A C atom (in C2H4; bonded to 2 H and C, and to 3 Mo of the surface) of the adsorbed product of the step Et* → CH2=CH2* + H* (earlier: Et is adsorbed alone) on pristine Mo(110) (surface coverage 0.89 nm⁻²) was studied in r2SCAN+rVV10 (remark: the product may have lower forms), where its length of the shortest carbon–hydrogen bond equals 1.10 Å, its longest C–H bond length equals 1.14 Å, its d(C–C) equals 1.50 Å, its shortest adsorbate–surface C–Mo distance equals 2.38 Å, its largest C(adsorbate)–Mo(surface) bond distance equals 2.49 Å and its Δz above the uppermost heavy atom of the adsorbate-free surface equals 1.8 Å. Within HSE06 on r2SCAN+rVV10 geometries, Sc-doped polar orthorhombic Hf0.5Zr0.5O2 (Pca2₁) with Sc on 6.25% of cation sites and charge-compensating vacancies on 1.56% of O sites ((001) thin film, +2% epitaxial strain, one Hf15Zr15Sc2O63 SQS supercell, lowest unconstrained path found for ferroelectric switching of 32 f.u.) is found to have a calculated E_g (at the transition state) of 5.17 eV. the aqueous cleavage of the Si-H bond of Si-H on the dimer of a nine-atom cage cut from Si(100) and capped with H (a cluster model of silicon) by OH⁻ (plus 3 explicit H2O, etchant conc. 1 M, proceeding associatively) was studied in ωB97M-V/SMD//B3LYP-D4 (remark: this method missed its lab check), where its electronic energy of the post-reactive complex measured from the reactants at infinite separation equals -89.3 kJ mol⁻¹. the reaction Ti(C6H6)2* → Ti(C6H6)* + C6H6* on Si-terminated C54-TiSi2(111) precovered with 17.6 Si per nm² (simulation cell of 1.82 nm² in the surface plane) was studied in harmonic transition-state theory on r2SCAN+rVV10//rev-vdW-DF2 (remark: the same calculation in rev-vdW-DF2 missed its lab check on clean surfaces' barriers; the surface itself rearranges; the layer rearranges into a lower form than its reference; an adsorbed state may be short-lived; the layer is metastable; DFT didn't follow the whole path), where its log10 k_b (s⁻¹ per site, unit coverages) at 300 °C equals -3.8. one Y atom on free-standing nanoporous graphene with a pore made by removing one carbon hexagon, its 6 rim atoms replaced by O (adsorbed state, 66-atom supercell of the sheet) was studied in r2SCAN+rVV10, where its work function on the side with the atom equals 3.18 eV. The reaction O-H* + MoO2Cl2 → O-MoO2Cl* + HCl on a-TiO2 with a surface OH coverage of 4.1 per nm² (surface cell area 1.46 nm², p = 10 Pa) was studied in transition-state theory on ωB97M-V//r2SCAN+rVV10 (remark: not checked against measurements; one patch of a glass that a learned potential made), where its activation energy from the local Arrhenius slope for gaseous product desorption at 250 °C equals 0.37 eV and its log10 of the rate coefficient for desorption of the gaseous product in s⁻¹ at 250 °C equals 11.7. The (111) surface of Si (silicon) (Fd-3m) (reconstructed surface, 3.85 × 6.66 Å in-plane cell, 28.3 Å slab cut between planes separated by 2.36 Å, silicon site 0.47 Å deeper than the outermost atom) was studied in DFT-r2SCAN, where its net Bader charge equals -0.30 e and its d_min(Si-Si) equals 2.279 Å. The reaction butanal → C4H7O* + H* (as an enolate) on a-Al2O3 with a surface OH coverage of 7.2 per nm² (lateral cell area: 1.11 nm²) was studied in rev-vdW-DF2//r2SCAN+rVV10 (remark: r2SCAN+rVV10 missed its lab check on barriers; includes a surface proton's move; one patch of a glass that a learned potential made; the slab has a lower form), where its activation barrier from the adsorbed state equals 0.98 eV. Within PBEsol ΔSCF on HSE06 geometries, an O atom (bonded to 3 Si at 1.80 to 1.86 Å; 4.7 Å from the defect's centre; 4.7 Å into the amorphous SiO2 from the interface) at an O vacancy (charge +2; 4.6 Å into the amorphous SiO2 from the interface) in a stack of orthorhombic Hf0.5Zr0.5O2(100) on amorphous SiO2 (remark: atoms' shifts narrowly missed their lab check; one small model of the interface; the alloy is an ordered stand-in; atoms move off their sites) is found to have a final-state (screening) contribution to the O 1s binding energy shift relative to the same atom in the defect-free structure of -0.46 eV. Within DD-PBE0 on HSE06 geometries, an Au_i center in monoclinic hafnia (P21/c) (charge +2, spin 1/2, about Ci symmetry, nucleus: O with 1 Au at 2.10 Å and 3 Hf at 2.18 to 2.21 Å, 2.1 Å from the atom with the most spin, mean of 2 alike) (remark: this charge is never the stable one) is found to have an a_iso(¹⁷O) of -49.5 MHz, a uniaxial hyperfine constant b of the oxygen-17 nucleus (A∥ = a + 2b) of -24.2 MHz, a C_Q(¹⁷O) of -5.16 MHz and an atomic spin population (Voronoi partitioning) of 0.139 electrons. Within DD-PBE0 on HSE06 geometries, the (Al_Si + C_Si) complex in alpha-quartz silica (P3221) (charge 0, spin 1/2, about C1 symmetry, nucleus: O with 2 Si at 1.61 to 1.62 Å, 2.53 Å from the atom with the most spin) is found to have an a_iso(¹⁷O) of -15.2 MHz, a uniaxial hyperfine constant b of the oxygen-17 nucleus (A∥ = a + 2b) of -6.04 MHz, a C_Q(¹⁷O) of -5.20 MHz and an atomic spin population (Voronoi partitioning) of 0.030 electrons. Within r2SCAN+rVV10, a free-standing (101) film of 8 cation layers cut from polar orthorhombic (Pca21) ZrO2 (polar axis c, in-plane lattice relaxed, with areas as cut, with 1 × (OH⁻ added on the positive face and H⁺ added on the negative face) per 37 Å² cell) (remark: not checked against measurements) is found to have a ⟨d_M–O⟩ for μ_2-O at the positive polar surface of 2.01 Å, an average net atomic charge (Bader) of oxygen with 2 cation neighbors at the polarization's positive face of -1.27 e, a ⟨d_M–O⟩ for μ_3-O at the positive polar surface of 2.18 Å, an average net atomic charge (Bader) of oxygen with 3 cation neighbors at the polarization's positive face of -1.33 e, an average cation–OH bond length for 2-fold coordinated OH on the positive polar surface of 2.21 Å and a Bader charge averaged over OH species bonded to 2 cations at the surface with positive bound charge of -0.70 e. Within harmonic transition-state theory on RPBE//rev-vdW-DF2, bond scission in MoO(HCl)(NH)Cl3* to give MoO(NH)Cl3* and HCl* on a β-Mo2N(001) slab terminated by Mo and N atoms (remark: no saddle, as the path falls straight to the products) is found to have a log10(k_f/s⁻¹) at 200 °C of 13.0, a log10(k_f/s⁻¹) at 300 °C of 13.1, a log10(k_f/s⁻¹) at 400 °C of 13.1 and a log10 k_b (s⁻¹ per site, unit coverages) at 300 °C of 0.1. Within r2SCAN+rVV10, a short-circuited metal-ferroelectric-metal capacitor of P4mm PbTiO3(001) with RuO2-terminated SrRuO3(001) as the metal (17 cation planes thick, ending in PbO, at -1% biaxial strain, cubic perovskite SrRuO3 strained to fit the film, abrupt single-domain model, at the interface that the polarization points away from) (remark: not checked against measurements) is found to have an interfacial O–Ru contact density (O in the film, Ru in the electrode) of 6.8 per nm², a shortest distance from a film oxygen atom to an electrode ruthenium atom of 1.93 Å and an average O–Ru contact length (O in the film, Ru in the electrode) of 1.93 Å. the aqueous cleavage of the Si-N bond of Si(NH2)3-NHSiH3 (a cluster model of silicon nitride) by acetic acid (plus 3 explicit H2O, etchant conc. 1 M, proceeding associatively) was studied in ωB97M-V/SMD//B3LYP-D4 (remark: this method missed its lab check), where its relative Gibbs energy of intermediate 3 (adduct, 25 °C, separated reactants = 0) equals -15.4 kJ mol⁻¹, its ΔG(INT4) vs. separated reactants (adduct, 25 °C) equals 30.4 kJ mol⁻¹, its ΔG for forming the fifth intermediate, an adduct, from the separate reactants at 25 °C equals 14.4 kJ mol⁻¹, its Gibbs energy of the sixth activated complex (Si-N cleavage) minus the summed Gibbs energies of the isolated reactants at 25 °C equals 24.1 kJ mol⁻¹ and its G(product complex) − G(separated reactants) at 25 °C equals -44.8 kJ mol⁻¹. The reaction Si-N + CH3OH → Si-OCH3 + H-N of one molecule with one Si-N bond in hydrogenated amorphous silicon carbonitride (SiCN:H) with 39% H (modelled as Si36N22C28H54) (at one 1.75 Å bond picked for a low transition state, with the attacked Si bonded to 1 H and 3 N, and the leaving N to 3 Si at angles of 113° and 122° to the bond) was studied in transition-state theory on r2SCAN+rVV10 (remark: not checked against measurements; the glass is a bond-switching model; may be several orders of magnitude too high; the highest of 2 saddles; no tunnelling or back reaction), where its decadic logarithm of the rate coefficient in s⁻¹ for a molecule in the site neighbouring the bond at 25 °C equals -3.2 and its log10 per-bond rate (s⁻¹, equilibrated with 1 bar of gas, 25 °C) equals -3.2. Within PBE0-D3(BJ), gaseous AsMe2(NH2) is found to have a closest As-C separation between the central atom and its ligands of 1.955 Å, a longest As–C distance from central atom to ligand of 1.967 Å, a d(As-N), centre to ligand of 1.856 Å, an intrinsic atomic orbital (IAO) charge of the central As atom of 0.71 e and an atoms-in-molecules (AIM) charge of the central As atom of 1.11 e. Within r2SCAN+rVV10, polar orthorhombic ZrO2 (space group Pca2_1) with 6.25% of the cations replaced by Lu and 6.25% by Nb (unstressed, one Zr28Lu2Nb2O64 SQS, uniform polarization inversion, SA-type oxygen displacement across the cation planes, Pbcm structure on the path) (remark: not checked against measurements) is found to have a ferroelectric switching energy barrier of 124.7 meV per formula unit, an energy offset of the reversed-polarization state from the starting state, without dopant migration of 0.4 meV per formula unit and a half the switched polarization along c of 66.4 μC/cm². CH3NHCHC/Ni(111) was studied in rev-vdW-DF2 (remark: this method missed its lab check), where its formation energy (gas-phase references: CH4, NH3, H2) equals 2.87 eV. Within RPBE//rev-vdW-DF2, the CHC* → C2* + H* step on ruthenium/silicon-terminated CsCl-type RuSi(110) (remark: not checked against measurements) is found to have a reaction energy with each species adsorbed separately of 0.86 eV. Within r2SCAN+rVV10, ZB AlN containing 25% magnesium and 8.33% molybdenum (cation basis) (zero pressure, one Al32Mg12Mo4N48 SQS) (remark: not checked against measurements) is found to have an energy relative to the wurtzite phase of 8.3 meV per formula unit. the gas-phase reaction Sn(NH2)(NMe2)3 → Sn(NH2)(NMe2)2 + NMe2 was studied in PBE0-D3(BJ) (remark: not checked against measurements), where its ΔH_diss(298 K) of the bond equals 214.9 kJ mol⁻¹ and its ΔS_rxn at 298 K and 1 bar equals 197 J/(mol K). The reaction Ru(tmm)(CO)3 → Ru(tmm)(CO)2* + CO* (Ru(tmm)(CO)3 = tricarbonyl(trimethylenemethane)ruthenium) at a full inhibitor layer of 3-hexyne (bound by hexyne → C6H9* + ½ H2; 3.4 per nm²) on bare W(110) surface (lateral cell area: 1.48 nm²) was studied in optB88-vdW//r2SCAN+rVV10 (remark: not checked against measurements), where its energy of the adsorbed products relative to the separated reactants equals -0.01 eV. One H2O molecule in phosphosilicate glass (PSG) with P:Si = 1:8 (Si32P4O74 model) (in the ring of 7 Si, 2 P and 9 O forming one cell's limiting constriction, whose centre lies 2.13 Å from the nearest atom of the undistorted network, shortest contact 1.72 Å for H···O) was studied in r2SCAN+rVV10 (remark: the glass is a bond-switching model), where its hopping distance for the barrier crossing equals 3.6 Å, its maximum displacement of any glass atom between the initial and final states of the hop equals 0.6 Å, its activation energy for that single hop out of the shallower well (coarser computational settings) equals 0.28 eV and its single-jump E_a from the more stable side (coarser settings) equals 0.56 eV.